Computed values

compound & case & functional & DOS within ~0.2 eV of E$_{F}$ [states/eV per atom] & mean Fermi velocity ⟨v$_{F}$⟩ [10⁵ m/s] \\
\hline
L12 Pt$_{3}$Sn & pressurized to 9 GPa & SCAN & 0.286 & 3.515 \\